Computed values

1. Ag2MnSnTe4 (I-42m): r2SCAN+rVV10 hole eff. mass (ab plane) 0.71 m₀, hole effective mass along c 0.76 m₀
2. orthorhombic LaAs3O9 (No. 63): DFT (r2SCAN) a-axis hole mass mh,a 1.3 m₀, mh* (∥ b) 1.4 m₀, hole effective mass along c 13 m₀